Computed values

1. methylated a-SiO2 (SiOCH model) with 2.8 Si-CH3 and 1.4 OH per nm², reaction Ru(chd)(CO)3 → Ru(chd)(CO)2* + CO (Ru(chd)(CO)3 = tricarbonyl(1,3-cyclohexadiene)ruthenium) at a full inhibitor layer of (dimethylamino)trimethylsilane (bound by SiMe3(NMe2) + H* → SiC3H9* + C2H7N; 0.7 per nm²), surface cell area 1.45 nm², p = 10 Pa: transition-state theory on HSE06-D3(BJ)//r²SCAN+rVV10 (remark: not checked against measurements; a product has no bond to the surface, and might desorb; one patch of a glass that a learned potential made; the slab may have a lower form; with estimated vibrations) log10 of the net rate per site in s⁻¹, ignoring competing reactions (150 °C) -14.7, log10 of the net rate per site in s⁻¹, ignoring competing reactions (250 °C) -12.1, log10 of the net rate per site in s⁻¹, ignoring competing reactions (350 °C) -10.4
2. clean W(110) surface, reaction Hf(MeCp)2Me(OMe) → C14H19HfO* + H* (by C-H scission; Hf(MeCp)2Me(OMe) = methoxo(methyl)bis(methylcyclopentadienyl)hafnium) at a full inhibitor layer of butylphosphonic acid (bound by BuPO3H2 → PC4H10O3* + ½ H2; 5.4 per nm²), surface cell area 1.48 nm², p = 10 Pa: transition-state theory on rev-vdW-DF2//r²SCAN+rVV10 (remark: not checked against measurements; from a constrained structure, not a true saddle; the final products' energy is unknown; the inhibitors move aside, over an unknown barrier; with estimated vibrations) log10 of the net rate per site in s⁻¹, ignoring competing reactions (150 °C) -96.2, log10 of the net rate per site in s⁻¹, ignoring competing reactions (250 °C) -78.6, log10 of the net rate per site in s⁻¹, ignoring competing reactions (350 °C) -66.7
3. a-HfO2 (6.7 OH/nm²), reaction Zr(NMe2)4 → ZrC8H24N4(H)* (in which the surface's O-H bond parts, with what it took from the surface in brackets; Zr(NMe2)4 = tetrakis(dimethylamido)zirconium), surface cell area 1.19 nm², p = 10 Pa: transition-state theory on ωB97M-V//r²SCAN+rVV10 (remark: r2SCAN+rVV10 missed its lab check on sticking probabilities; from a constrained structure, not a true saddle; one patch of a glass that a learned potential made; the product can fall back, so it assumes a further step that takes 1 s; with estimated vibrations) log10 of the net rate per site in s⁻¹, ignoring competing reactions (150 °C) 4.2, log10 of the net rate per site in s⁻¹, ignoring competing reactions (250 °C) 4.1, log10 of the net rate per site in s⁻¹, ignoring competing reactions (350 °C) 3.6, log10 of the net rate per site in s⁻¹, ignoring competing reactions (450 °C) 0.4
4. amorphous Si3N4 with 4.3 NH2 and 4.3 NH per nm², reaction [C6H4N3]* + MoO2Cl2 → Cl* + [C6H4N3]MoO2Cl at a full inhibitor layer of benzotriazole (bound by benzotriazole + NH2* → C6H4N3* + NH3; 3.4 per nm²), less one molecule per cell,, 1.16 nm² cell, gas at 10 Pa: transition-state theory on optB88-vdW//r²SCAN+rVV10 (remark: not checked against measurements; from a constrained structure, not a true saddle; its edge-sharing tetrahedra may be unusually reactive; one patch of a glass that a learned potential made; the slab has a lower form; with estimated vibrations) log10 of the net rate per site in s⁻¹, ignoring competing reactions (250 °C) -0.9, log10 of the net rate per site in s⁻¹, ignoring competing reactions (400 °C) -0.4, log10 of the net rate per site in s⁻¹, ignoring competing reactions (550 °C) -0.3
5. TiN(100) (clean surface), reaction MoOF4 → MoF4* + O*, surface cell area 1.16 nm², p = 10 Pa: transition-state theory on rev-vdW-DF2//r²SCAN+rVV10 (remark: this method missed its lab check on sticking probabilities; the product can fall back, so it assumes a further step that takes 1 s; with estimated vibrations) log10 of the net rate per site in s⁻¹, ignoring competing reactions (150 °C) -12.0, log10 of the net rate per site in s⁻¹, ignoring competing reactions (250 °C) -9.6, log10 of the net rate per site in s⁻¹, ignoring competing reactions (350 °C) -8.1, log10 of the net rate per site in s⁻¹, ignoring competing reactions (450 °C) -7.1
6. amorphous Al2O3 with 7.2 OH per nm², reaction O-H* + MoO2Cl2 → O-MoO2Cl* + HCl at a full inhibitor layer of acetylacetone (enol) (bound by Hacac + OH* → C5H7O2* + H2O; 3.6 per nm²), less one molecule per cell,, 1.11 nm² cell, gas at 10 Pa: transition-state theory on rev-vdW-DF2//r²SCAN+rVV10 (remark: not checked against measurements; from a constrained structure, not a true saddle; one patch of a glass that a learned potential made; the slab has a lower form; the top may be a constrained point on the way into the layer; with estimated vibrations) log10 of the net rate per site in s⁻¹, ignoring competing reactions (250 °C) -1.8, log10 of the net rate per site in s⁻¹, ignoring competing reactions (400 °C) -1.5, log10 of the net rate per site in s⁻¹, ignoring competing reactions (550 °C) -1.2
7. clean Ru(0001) surface, reaction [C5H6O2]H* + HfCp(NMe2)3 → [C5H6O2]Hf(C5H5)(NMe2)2* + HNMe2 (HfCp(NMe2)3 = (cyclopentadienyl)tris(dimethylamido)hafnium) at a full inhibitor layer of acetylacetone (enol) (bound by Hacac → C5H7O2* + ½ H2; 2.5 per nm²), surface cell area 1.57 nm², p = 10 Pa: transition-state theory on r²SCAN+rVV10 (remark: not checked against measurements; with estimated vibrations) log10 of the net rate per site in s⁻¹, ignoring competing reactions (150 °C) -2.0, log10 of the net rate per site in s⁻¹, ignoring competing reactions (250 °C) -3.0, log10 of the net rate per site in s⁻¹, ignoring competing reactions (350 °C) -3.6
8. clean Cu(111) surface, reaction MoCl5 → MoCl5* (between the inhibitors) at a full inhibitor layer of butanethiol (bound by BuSH → C4H9S* + ½ H2; 6.1 per nm²), less one molecule per cell,, surface cell area 1.48 nm², p = 10 Pa: transition-state theory on r²SCAN+rVV10 (remark: not checked against measurements; each molecule is taken to wait as the bound ion; from a constrained structure, not a true saddle; the adsorbed precursor is ionized, so this holds only at about one per cell; the product can fall back, so it assumes a further step that takes 1 s; the top may be a constrained point on the way into the layer; with estimated vibrations) log10 of the net rate per site in s⁻¹, ignoring competing reactions (250 °C) 1.6, log10 of the net rate per site in s⁻¹, ignoring competing reactions (400 °C) 0.4, log10 of the net rate per site in s⁻¹, ignoring competing reactions (550 °C) -2.0